Calculated properties

1. ZnO (zinc(II) oxide) (space group P6₃mc, #186), H_i at the ⟨c⟩ screw threading dislocation core, [0001] Burgers vector, [0001] line, energetically preferred core among those found, defect–defect distance along the line 10.4 Å: HSE06 on r²SCAN geometries (remark: the same calculation in r2SCAN missed its lab check in Si) dislocation binding energy of the defect with charge +1, positive if attractive 1.63 eV
2. ordered ZnSe₀.₂₅S₀.₇₅ (space group P4̄3m, #215), Cu interstitial (Cuᵢ), ordered alloy: HSE (remark: a lower state may be missing; this method missed its lab check) most positive stable charge state 1 e, lowest value of q among the stable charge states 0.00 e
3. 4H-silicon carbide, Be–F complex (Be_{Si}–F_{C}), 4H polytype, charge 0, spin 1/2, on the hexagonal site of Si and the quasi-cubic site of C, about C1 symmetry, nucleus: Si with 4 C at 1.88 to 1.89 Å, 2.91 Å from the atom with the most spin: DD-PBE0 on HSE06 geometries (remark: this charge is never the stable one) site spin magnetisation (Voronoi-cell integration) 0.024 electrons
4. hydroxylated α-cristobalite SiO₂(101) (single silanols, 4.9 OH/nm²), band of the wag of OH2 bonded to La (mixed with the rock of OH2 bonded to La; one mode per cell) at the reacting site before the step La-O-H* + HfCl4 → La-O-HfCl3* + HCl (earlier: LaCp3 binds at O-H and loses Cp as CpH, then H2O replaces the grafted group's Cp with OH, releasing CpH (twice)), slab model with a cell area of 1.6 nm²: GGA-PBEsol (remark: not checked against measurements; other bonds also changed, which the equation doesn't show; less sure, as it couples to atoms that were held; rough, from few k-points) infrared band strength per cell, summed over the two in-plane axes 370 km/mol
5. the reaction SiBrN(CH3)2* → SiN(CH3)2* + Br* on Mo/Si-terminated tetragonal MoSi2(110): RPBE//rev-vdW-DF2 (remark: the saddle has no imaginary mode on a rigid slab) activation barrier relative to the adsorbed reactant 0.28 eV
6. single H₂ molecule in an interstitial position in amorphous 1:2 In-Ga oxide, mean over sites beside voids: HSE06 (relaxed in HSE06) + transition-state theory with r²SCAN prefactors (remark: a learned potential made the glass; not checked against measurements) log₁₀(k/s⁻¹) of the lowest-barrier H₂ migration hop at 100 °C, q = 0 -0.2, log₁₀(k/s⁻¹) of the lowest-barrier H₂ migration hop at 250 °C, q = 0 3.3, log₁₀(k/s⁻¹) of the lowest-barrier H₂ migration hop at 400 °C, q = 0 5.3
7. bond cleavage in CH₃CH₂I* yielding C₂H₅* and I* on the (111) facet of Rh after preadsorption of 1.9 C5H4Et per nm², periodic surface cell of 1.57 square nanometres: r²SCAN+rVV10//rev-vdW-DF2 (remark: the same calculation in rev-vdW-DF2 missed its lab check on clean surfaces' barriers; the slab's lower magnetic state isn't used; the clean surface's cell may differ in width) change in apparent activation energy relative to the clean surface, both measured from the gas phase 0.30 eV
8. amorphous Ga-Zn oxide (Ga:Zn = 2:1), O atom (bonded to 2 Ga and 1 Zn; 3.68 Å from the defect) at interstitial H (charge -1; as a hydroxyl; nearest metals Ga at 2.5 Å, Zn at 2.6 Å, Ga at 2.7 Å, Zn at 2.7 Å and Zn at 2.9 Å): r²SCAN (remark: not checked against measurements; a learned potential made the glass; metals trap two of the electrons; includes a lasting rearrangement of the glass; without the cell's charged background, about 0.2 eV higher per unit of positive charge; with the core hole its sign may differ) initial-state chemical shift of the O 1s binding energy from its mean in the defect-free film -0.07 eV, initial-state ΔBE(O 1s) vs. the same atom without the defect -0.17 eV
9. rutile TiO2 (space group P42/mnm), Os on Ti's site, net spin 3 μB at charge +1 and 2 μB at charge 0: DD-r²SCAN (remark: the carrier changes its orbital on the way; depends on the cell's size; such barriers missed their lab check, and real ones can be far lower) Marcus activation energy for electron capture by the defect in charge state +1 0.01 eV
10. AuAl2 (space group Fm-3m), Br migration by the interstitial mechanism: r²SCAN+rVV10 on rescaled r²SCAN geometries (remark: not checked against measurements; the lowest interstitial has a host atom off its site, which may take a high barrier to reach; in the undisturbed crystal it would dissolve less, bind to vacancies much more strongly and perhaps move faster; the barrier differs much at the rougher settings that chose the path; reaching this path from the most stable site may cost more) Em (3D diffusion, without ZPE) 0.77 eV, activation energy for three-dimensional migration including r2SCAN zero-point energy 0.77 eV
11. the reaction MoH2(EtCp)2* → MoH2(cyclo[C(CHCH3)CHCHCHCH])(EtCp)* + H* on Mo(110): optB88-vdW//rev-vdW-DF2 (remark: the same calculation in rev-vdW-DF2 missed its lab check; an adsorbate's ring lies on the surface, and has nearly left its metal; it probably has a faster way to split) activation barrier relative to the adsorbed reactant 0.35 eV
12. unsupported (010) nanosheet comprising 5 cationic layers of orthorhombic Pca21-HfO₂, polar axis ∥ c, adsorbate-free: r²SCAN+rVV10 (remark: not checked against measurements; it may have no barrier to the lower form; only metastable) E_rel with respect to the lowest minimum located for this film 164 meV per cation
13. one Ca atom on a perfect GaS monolayer without a substrate: HSE06+rVV10 on r²SCAN+rVV10 geometries (remark: the same calculation in r2SCAN+rVV10 missed its lab check) binding energy at the most stable site, relative to the free atom (positive = bound) 1.51 eV, transition-state energy for penetration relative to the free atom 0.94 eV
14. non-crystalline In–Ga–Zn oxide with [In]:[Ga]:[Zn] = 2:1:3, Ga atom (bonded to 4 O; to 5 O without the defect; 2.95 Å from the defect) at interstitial H (charge -1; as a hydroxyl; nearest metals Zn at 2.5 Å, Zn at 2.6 Å, In at 2.8 Å, Ga at 3.0 Å and In at 3.2 Å): r²SCAN (remark: such values missed their lab check; a learned potential made the glass; it may ionize in a larger cell; metals trap two of the electrons, and in HSE06 such forms are almost never as stable as charge +1; includes a lasting rearrangement of the glass) ⁷¹Ga quadrupole coupling constant (C_Q) 18.8 MHz, ηQ 0.55
15. fourth transition state in the aqueous cleavage of the Ta-O bond of TaO(OH)2-OTaO(OH)2 (a cluster model of Ta2O5) by acetic acid, 3 further explicit waters, etchant at 1 mol/L, a path on which the metal first binds the new group; at this point: Ta-O breaks: B3LYP-D4/C-PCM length of the Ta–O bond to the leaving group 2.978 angstrom, imaginary-mode frequency νi (magnitude) 96 1/cm
16. MoN (molybdenum mononitride) (space group Pnma, #62), vacancy-mediated Au diffusion, Mo-site substitution plus Mo vacancy, b < c < a cell convention, element-rich limits at the elemental phases or spontaneous vacancy onset, ignoring other compounds: PBEsol on r²SCAN geometries (remark: the same calculation in r2SCAN missed its lab check; the perfect host can distort, which makes this less sure; a structure wasn't relaxed in its final electronic state; diffusion in real samples may be far faster) Ea for diffusion, equilibrium cv, Mo-rich 3.53 eV, Ea for diffusion, equilibrium cv, N-rich 2.46 eV